orthorhombic Cu4S3Cl (#31) | r2SCAN | enthalpy of formation -0.37 eV atom⁻¹
tetragonal IrY2Si2 (#127) | r2SCAN | enthalpy of formation -1.01 eV atom⁻¹
orthorhombic Ag6Mg6Sr (#71) | r2SCAN | enthalpy of formation -0.17 eV atom⁻¹
orthorhombic Pb2CsF7 (#65) | r2SCAN | enthalpy of formation -2.43 eV atom⁻¹
monoclinic SrYbCN2Br2 (#8) | r2SCAN | enthalpy of formation -1.56 eV atom⁻¹
monoclinic NaCuS2O8 (#12) | r2SCAN | enthalpy of formation -1.39 eV atom⁻¹
hexagonal VLaB4 (#191) | r2SCAN | enthalpy of formation -0.55 eV atom⁻¹
orthorhombic Pu2US5 (#62) | r2SCAN | enthalpy of formation -2.06 eV atom⁻¹
orthorhombic GaHf4N2 (#63) | r2SCAN | enthalpy of formation -1.30 eV atom⁻¹
trigonal RhAl2Ac3O9 (#164) | r2SCAN | enthalpy of formation -3.18 eV atom⁻¹
orthorhombic ScCuCaTe3 (#63) | r2SCAN+rVV10 | enthalpy of formation -1.24 eV atom⁻¹
rhombohedral NiK2P2O6 (#166) | r2SCAN+U | enthalpy of formation -2.22 eV atom⁻¹
orthorhombic RuHf2Si2 (#71) | r2SCAN | enthalpy of formation -0.90 eV atom⁻¹
triclinic PuNaAs2O7 (#1) | r2SCAN+U | enthalpy of formation -2.03 eV atom⁻¹
tetragonal Ga3Pt4MgSr2 (#115) | r2SCAN | enthalpy of formation -0.93 eV atom⁻¹
hexagonal Sn2Zn3Ir2 (#194) | r2SCAN | enthalpy of formation -0.28 eV atom⁻¹